1. B5GaN5P (space group P3m1), neutral boron vacancy defect (site 2 of 5), 48-atom cell: r²SCAN+rVV10 (remark: doubtful) density of states within about 0.4 eV of the Fermi energy 0.073 states/eV per atom
2. CuO (space group P4_2/mmc), neutral lithium interstitial, 32-atom cell: DFT-PBEsol density of states within about 0.4 eV of the Fermi energy 0.563 states/eV per atom
3. CIY (space group C2/m), neutral yttrium vacancy defect, 24-atom cell: r²SCAN+rVV10 density of states within about 0.4 eV of the Fermi energy 0.193 states/eV per atom
4. Co2Ge3Ni2SiV4 (space group Fmm2): DFT-PBE (remark: doubtful) density of states within about 0.4 eV of the Fermi energy 0.715 states/eV per atom, electron spin polarization in an energy window around E_F 55.85 %
5. NaZnSb (space group P4/nmm): DFT-r2SCAN (remark: doubtful) density of states within about 0.4 eV of the Fermi energy 0.074 states/eV per atom
6. A15 BiNb3: DFT-r2SCAN density of states within about 0.4 eV of the Fermi energy 0.510 states/eV per atom, shear modulus (VRH average) 71.96 GPa, modulus of elasticity (Hill average) 188.9 GPa, elastic constant C11 307.6 GPa, elastic constant C12 98.15 GPa, elastic constant C44 55.76 GPa
7. C15 V2Zr (space group Fd-3m): AM05 density of states within about 0.4 eV of the Fermi energy 1.952 states/eV per atom
8. MoS6TaW, freestanding sheet: DFT-r2SCAN density of states within about 0.4 eV of the Fermi energy 0.269 states/eV per atom
9. MoReS4, freestanding sheet: DFT-PBE density of states within about 0.4 eV of the Fermi energy 0.416 states/eV per atom
10. NbS2Se4TaW (space group Cm): r²SCAN+D3(BJ)-ATM (remark: doubtful: the average over energy may be far from the value at the Fermi level itself, and can even change the other way) density of states within about 0.4 eV of the Fermi energy 0.315 states/eV per atom
11. Pt3S2Se4 (space group P3m1), neutral Pt vacancy (site 3 of 3), 36-atom cell: DFT (LDA) density of states within about 0.4 eV of the Fermi energy 0.363 states/eV per atom
12. OPaS (space group F-43m), arsenic substituting for sulfur, 1 in 8: DFT-PBEsol density of states within about 0.4 eV of the Fermi energy 1.590 states/eV per atom
13. MoNW (space group I-4m2): DFT-PBEsol density of states within about 0.4 eV of the Fermi energy 0.613 states/eV per atom
14. AgCo (space group P4/mmm): r²SCAN+rVV10 density of states within about 0.4 eV of the Fermi energy 0.585 states/eV per atom, electron spin polarization in an energy window around E_F -53.54 %, largest local spin magnetic moment μ_spin 2.000 Bohr magnetons
15. IrO6W (space group P4/mmm), neutral tungsten vacancy defect, 32-atom cell: DFT-PBEsol density of states within about 0.4 eV of the Fermi energy 0.469 states/eV per atom
16. LaLuB12 (space group Fm-3m): SCAN density of states within about 0.4 eV of the Fermi energy 0.127 states/eV per atom
17. C3GeSi4 (space group P-43m), arsenic substituting for germanium, 1 in 4: DFT-PBE density of states within about 0.4 eV of the Fermi energy 0.051 states/eV per atom
18. AlCNb2 (space group R-3m), nitrogen substituting for carbon, 1 in 7: DFT-PBE density of states within about 0.4 eV of the Fermi energy 0.580 states/eV per atom
19. AuCu2Sn3 (space group C2/m): DFT-PBEsol density of states within about 0.4 eV of the Fermi energy 0.344 states/eV per atom
20. NiAl (space group Cmmm), Pd substituting for Ni, under -2% of biaxial strain in the (110) plane, 6.25% Pd: DFT-PBEsol density of states within about 0.4 eV of the Fermi energy 0.423 states/eV per atom
21. LiTi3S6 (space group P-3m1), Pb substituting for Ti (site 2 of 2), 1 in 9: DFT-r2SCAN density of states within about 0.4 eV of the Fermi energy 0.402 states/eV per atom
22. Al2CNTi4 (space group P-3m1), neutral titanium vacancy defect (next to 3 N), 32-atom cell: DFT-PBE density of states within about 0.4 eV of the Fermi energy 0.436 states/eV per atom
23. Pt3PdGeSi3 (space group Pm), As substituting for Si (next to 2 Pd, 4 Pt and 2 Si), under +1.5% of biaxial strain in the (100) plane (on the ordered crystal's own axes), 16.7% As: DFT (LDA) density of states within about 0.4 eV of the Fermi energy 0.316 states/eV per atom
24. TaWO4 (space group P-6m2), Sb substituting for Ta, 1 in 4: DFT-r2SCAN density of states within about 0.4 eV of the Fermi energy 0.207 states/eV per atom
25. rock-salt NZr, tungsten substituting for zirconium, 1 in 16: DFT-PBEsol (remark: doubtful) density of states within about 0.4 eV of the Fermi energy 0.321 states/eV per atom
26. tetragonal OSn, antimony substituting for tin, 1 in 16: r²SCAN+D3(BJ) density of states within about 0.4 eV of the Fermi energy 0.073 states/eV per atom
27. CoSi3Th (space group I4mm): vdW-DF-cx density of states within about 0.4 eV of the Fermi energy 0.374 states/eV per atom
28. NbSiC2 (space group R3m), neutral Si-on-C antisite (next to 3 Nb and 1 Si), 28-atom cell: LAK density of states within about 0.4 eV of the Fermi energy 0.339 states/eV per atom
29. Ge2MoSi2W (space group P4mm), neutral tungsten vacancy defect, 24-atom cell: DFT-PBEsol density of states within about 0.4 eV of the Fermi energy 0.248 states/eV per atom
30. B20 NiSi (space group P213): DFT-r2SCAN density of states within about 0.4 eV of the Fermi energy 0.320 states/eV per atom
31. GaInTe2 (space group P4/mmm), neutral indium vacancy defect, 32-atom cell: DFT-r2SCAN density of states within about 0.4 eV of the Fermi energy 0.380 states/eV per atom
32. CN2Nb2Ta (space group P3m1), tin substituting for niobium (next to 3 C and 3 N), 1 in 8: revTPSS density of states within about 0.4 eV of the Fermi energy 0.410 states/eV per atom